DFT (r2SCAN) run on Ga4PtRh7 in P-1, no. 2 finished: Rh 4d PDOS at EF (states/eV/Rh atom) = 0.95, Pt 5d PDOS at EF (states/eV/Pt atom) = 0.58, Ga 4s PDOS at EF (states/eV/Ga atom) = 0.044, Ga 4p PDOS at EF (states/eV/Ga atom) = 0.14
r2SCAN+U run on Sr5Ti4MoO15 in Cmmm finished: Sr 4d PDOS at EF (states/eV/Sr atom) = 0.004, Ti 3d PDOS at EF (states/eV/Ti atom) = 0.007, Mo 4d PDOS at EF (states/eV/Mo atom) = 0.38, O 2p PDOS at EF (states/eV/O atom) = 0.014
DFT (r2SCAN) run on Pd2LaGeP in I4mm, no. 107 finished: La 5d PDOS at EF (states/eV/La atom) = 0.48, La 4f PDOS at EF (states/eV/La atom) = 0.088, Pd 4d PDOS at EF (states/eV/Pd atom) = 0.27, Ge 4s PDOS at EF (states/eV/Ge atom) = 0.038, Ge 4p PDOS at EF (states/eV/Ge atom) = 0.43, P 3p PDOS at EF (states/eV/P atom) = 0.18
DFT (r2SCAN) run on AlSrF6 in Fm-3m, no. 225 finished: Sr 4d PDOS at EF (states/eV/Sr atom) = 0.031, Al 3p PDOS at EF (states/eV/Al atom) = 0.004, F 2p PDOS at EF (states/eV/F atom) = 1.79
DFT (r2SCAN) run on Ca8Au2Ga in Cm finished: Ca 3d PDOS at EF (states/eV/Ca atom) = 0.44, Au 5d PDOS at EF (states/eV/Au atom) = 0.026, Ga 4s PDOS at EF (states/eV/Ga atom) = 0.017, Ga 4p PDOS at EF (states/eV/Ga atom) = 0.73
r2SCAN+rVV10 run on Pb6Sb2AsI3 in C2/m finished: I 5p PDOS at EF (states/eV/I atom) = 0.00
DFT (r2SCAN) run on In4Ag6Ba in P-6, no. 174 finished: Ba 5d PDOS at EF (states/eV/Ba atom) = 0.91, Ag 4d PDOS at EF (states/eV/Ag atom) = 0.062, In 5s PDOS at EF (states/eV/In atom) = 0.094, In 5p PDOS at EF (states/eV/In atom) = 0.65
DFT (r2SCAN) run on Hf9W4S in P63/mmc finished: Hf 5d PDOS at EF (states/eV/Hf atom) = 0.75, W 5d PDOS at EF (states/eV/W atom) = 0.52, S 3p PDOS at EF (states/eV/S atom) = 0.052
DFT (r2SCAN) run on Sc2YS in R3m, no. 160 finished: Y 4d PDOS at EF (states/eV/Y atom) = 0.44, Sc 3d PDOS at EF (states/eV/Sc atom) = 0.53, S 3p PDOS at EF (states/eV/S atom) = 0.034
DFT (r2SCAN) run on SnIrZr in P-62c, no. 190 finished: Zr 4d PDOS at EF (states/eV/Zr atom) = 0.59, Ir 5d PDOS at EF (states/eV/Ir atom) = 0.31, Sn 5s PDOS at EF (states/eV/Sn atom) = 0.016, Sn 5p PDOS at EF (states/eV/Sn atom) = 0.20
r2SCAN+rVV10 run on LaSrI4 in C2/c, no. 15 finished: Sr 4d PDOS at EF (states/eV/Sr atom) = 0.00, La 5d PDOS at EF (states/eV/La atom) = 0.008, La 4f PDOS at EF (states/eV/La atom) = 0.005, I 5p PDOS at EF (states/eV/I atom) = 0.00
r2SCAN+rVV10 run on PtBiAgTe3 in Pnma, no. 62 finished: Ag 4d PDOS at EF (states/eV/Ag atom) = 0.052, Bi 6s PDOS at EF (states/eV/Bi atom) = 0.005, Bi 6p PDOS at EF (states/eV/Bi atom) = 0.29, Pt 5d PDOS at EF (states/eV/Pt atom) = 0.073, Te 5s PDOS at EF (states/eV/Te atom) = 0.014, Te 5p PDOS at EF (states/eV/Te atom) = 0.17
DFT (r2SCAN) run on Al2LaCa in Amm2, no. 38 finished: Ca 3d PDOS at EF (states/eV/Ca atom) = 0.51, La 5d PDOS at EF (states/eV/La atom) = 1.09, La 4f PDOS at EF (states/eV/La atom) = 0.078, Al 3p PDOS at EF (states/eV/Al atom) = 0.72
DFT (r2SCAN) run on AlTa5B2 in I4/mcm, no. 140 finished: Ta 5d PDOS at EF (states/eV/Ta atom) = 0.54, Al 3p PDOS at EF (states/eV/Al atom) = 0.098, B 2p PDOS at EF (states/eV/B atom) = 0.083
r2SCAN+rVV10 run on YLaGeSe in R3m, no. 160 finished: La 5d PDOS at EF (states/eV/La atom) = 0.14, La 4f PDOS at EF (states/eV/La atom) = 0.032, Y 4d PDOS at EF (states/eV/Y atom) = 0.14, Ge 4s PDOS at EF (states/eV/Ge atom) = 0.00, Ge 4p PDOS at EF (states/eV/Ge atom) = 0.21, Se 4p PDOS at EF (states/eV/Se atom) = 0.042
DFT (r2SCAN) run on Zn3Mg3La in P6_3/m, no. 176 finished: La 5d PDOS at EF (states/eV/La atom) = 1.26, La 4f PDOS at EF (states/eV/La atom) = 0.15, Zn 3d PDOS at EF (states/eV/Zn atom) = 0.009
DFT (r2SCAN) run on Ni6MgSc12 in Im-3, no. 204 finished: Sc 3d PDOS at EF (states/eV/Sc atom) = 1.32, Ni 3d PDOS at EF (states/eV/Ni atom) = 0.45
DFT (r2SCAN) run on IrNiBaP2 in I-4m2, no. 119 finished: Ba 5d PDOS at EF (states/eV/Ba atom) = 0.56, Ni 3d PDOS at EF (states/eV/Ni atom) = 0.86, Ir 5d PDOS at EF (states/eV/Ir atom) = 0.71, P 3p PDOS at EF (states/eV/P atom) = 0.44
DFT (r2SCAN) run on Al4ZnIr3Ca2 in P-4m2, no. 115 finished: Ca 3d PDOS at EF (states/eV/Ca atom) = 0.29, Ir 5d PDOS at EF (states/eV/Ir atom) = 0.43, Zn 3d PDOS at EF (states/eV/Zn atom) = 0.017, Al 3p PDOS at EF (states/eV/Al atom) = 0.42
DFT (r2SCAN) run on Cu2Pd9Sc in P4/mmm, no. 123 finished: Sc 3d PDOS at EF (states/eV/Sc atom) = 0.21, Pd 4d PDOS at EF (states/eV/Pd atom) = 0.95, Cu 3d PDOS at EF (states/eV/Cu atom) = 0.14
DFT (r2SCAN) run on Co2Fe in C2/m, no. 12 finished: Fe 3d PDOS at EF (states/eV/Fe atom) = 0.37, Co 3d PDOS at EF (states/eV/Co atom) = 0.68
DFT (r2SCAN) run on Ga5Pt4Y2 in Fmmm, no. 69 finished: Y 4d PDOS at EF (states/eV/Y atom) = 0.30, Pt 5d PDOS at EF (states/eV/Pt atom) = 0.19, Ga 4s PDOS at EF (states/eV/Ga atom) = 0.025, Ga 4p PDOS at EF (states/eV/Ga atom) = 0.21
DFT (r2SCAN) run on Pt8IrV2 in C2/m, no. 12 finished: V 3d PDOS at EF (states/eV/V atom) = 1.28, Ir 5d PDOS at EF (states/eV/Ir atom) = 1.32, Pt 5d PDOS at EF (states/eV/Pt atom) = 0.69
DFT (r2SCAN) run on FeNbB4 in Pbam, no. 55 finished: Nb 4d PDOS at EF (states/eV/Nb atom) = 0.63, Fe 3d PDOS at EF (states/eV/Fe atom) = 1.05, B 2p PDOS at EF (states/eV/B atom) = 0.11